NF3/RuAl(110) adsorption system with a bare substrate, coverage 1.00 per nm², reacted: split into N (on Al and Ru) and 3 × F (on Al and Ru), 3 F-N bonds opened; rev-vdW-DF2 (remark: the same calculation in r2SCAN+rVV10 missed its lab check; other products may be lower); reactive adsorption energy from the gas (negative if exothermic) -9.74 eV
HCOOH adsorbed on amorphous SiO2 with 4.1 Si-CH3 per nm², coverage 0.69 per nm², reacted: C2H5O2 (with CH3 from the surface, on Si); RPBE-D3//r2SCAN+rVV10 (remark: not checked against measurements; one small patch, and a learned potential made the glass; other products may be lower); reactive adsorption energy from the gas (negative if exothermic) -0.80 eV
EtSH adsorbed on bare amorphous InGaZnO4, coverage 0.86 per nm², reacted: split into C2H5S (on Zn) and H (on O), 1 S-H bond opened; ωB97M-V//r2SCAN+rVV10 (remark: not checked against measurements; one small patch, and a learned potential made the glass; other products may be lower); reactive adsorption energy from the gas (negative if exothermic) -2.28 eV
TiCl4/RuO2(110) adsorption system with a bare substrate, coverage 0.85 per nm², reacted: split into TiCl2 (on O and Ru) and 2 × Cl (on Ru), 2 Ti-Cl bonds opened; vdW-DF2 (remark: the same calculation in r2SCAN+rVV10 missed its lab check; other products may be lower); reactive adsorption energy from the gas (negative if exothermic) -2.40 eV
AlMe3 adsorbed on Si0.5Ge0.5(100)-(2×1), with one Cl on each dimer atom, coverage 0.82 per nm², reacted: split into AlC2H6Cl (with Cl from the surface, on Cl) and CH3 (on Si), 1 Al-C bond opened; r2SCAN+rVV10 (remark: not checked against measurements; one random arrangement of the alloy; counts from the monomer, though the vapour can be largely dimers; other products may be lower); reactive adsorption energy from the gas (negative if exothermic) -1.64 eV
NF3 on the bare iridium (111) surface, coverage 0.98 per nm², reacted: split into NF (on Ir) and 2 × F (on Ir), 2 F-N bonds opened; r2SCAN+rVV10 (remark: this method missed its lab check; other products may be lower); reactive adsorption energy from the gas (negative if exothermic) -3.27 eV
ClF3 adsorbed on Ge(100)-(2×1), with one Cl on each dimer atom, coverage 0.78 per nm², reacted: split into Cl (on Ge) and 3 × F (on Ge), 3 Cl-F bonds opened; r2SCAN+rVV10 (remark: not checked against measurements; other products may be lower); reactive adsorption energy from the gas (negative if exothermic) -7.73 eV
EtSH adsorbed on hydroxylated wurtzite ZnO(10-10), with 3.0 terminal OH, 3.0 bridging OH and 3.0 H2O per nm², coverage 0.75 per nm², reacted: split into C2H5S (on Zn) and OH2 (with OH from the surface, unbound), 1 S-H bond opened; HSE06-D3//r2SCAN+rVV10 (remark: not checked against measurements; other products may be lower); reactive adsorption energy from the gas (negative if exothermic) -1.00 eV